| compound | space group | system | method | result |
|---|---|---|---|---|
| NiGa2Se4 | I-42m | - | PBEsol+DMFT | largest screened d-shell local moment in the paramagnetic phase 0.561 μB; largest instantaneous d-electron local moment 1.079 μB; ratio of the quasiparticle effective mass to the band mass 1.708 |
| PdGaO2 | R-3m | - | PBEsol+DMFT | largest screened d-shell local moment in the paramagnetic phase 0.078 μB; largest instantaneous d-electron local moment 0.883 μB; ratio of the quasiparticle effective mass to the band mass 1.280 |
| RuB2 | Pmmn | biaxial ε∥ = +1%, (100) plane | PBEsol+DMFT | largest screened d-shell local moment in the paramagnetic phase 0.051 μB; largest instantaneous d-electron local moment 1.507 μB; ratio of the quasiparticle effective mass to the band mass 1.075 |
| antiperovskite Fe3ZnC | - | - | PBEsol+DMFT | largest screened d-shell local moment in the paramagnetic phase 1.218 μB; largest instantaneous d-electron local moment 2.048 μB; ratio of the quasiparticle effective mass to the band mass 3.277 |
| V8Pd | I4/mmm | under 1.5 GPa pressure | PBEsol+DMFT | largest screened d-shell local moment in the paramagnetic phase 0.222 μB; largest instantaneous d-electron local moment 1.918 μB; ratio of the quasiparticle effective mass to the band mass 1.292 |
| D022 VAl3 | - | - | PBEsol+DMFT | largest screened d-shell local moment in the paramagnetic phase 0.156 μB; largest instantaneous d-electron local moment 1.845 μB; ratio of the quasiparticle effective mass to the band mass 1.254 |
| Zr2VMoGa2 | P-4m2 | - | PBEsol+DMFT | largest screened d-shell local moment in the paramagnetic phase 0.256 μB; largest instantaneous d-electron local moment 1.866 μB; ratio of the quasiparticle effective mass to the band mass 1.128 |
| TlCdRhF6 | P312 | - | PBEsol+DMFT | largest screened d-shell local moment in the paramagnetic phase 0.016 μB; largest instantaneous d-electron local moment 0.794 μB |
| TiTa2W | Immm | - | PBEsol+DMFT | largest screened d-shell local moment in the paramagnetic phase 0.124 μB; largest instantaneous d-electron local moment 1.598 μB; ratio of the quasiparticle effective mass to the band mass 1.048 |
| CsCl-type RuGa | - | - | PBEsol+DMFT | largest screened d-shell local moment in the paramagnetic phase 0.162 μB; largest instantaneous d-electron local moment 1.469 μB; ratio of the quasiparticle effective mass to the band mass 1.237 |
| Ca2ZnNi2 | Immm | - | PBEsol+DMFT | largest screened d-shell local moment in the paramagnetic phase 0.042 μB; largest instantaneous d-electron local moment 0.882 μB; ratio of the quasiparticle effective mass to the band mass 1.165 |
| W3MoSi2C6 | P3m1 | - | PBEsol+DMFT | largest screened d-shell local moment in the paramagnetic phase 0.177 μB; largest instantaneous d-electron local moment 1.736 μB; ratio of the quasiparticle effective mass to the band mass 1.042 |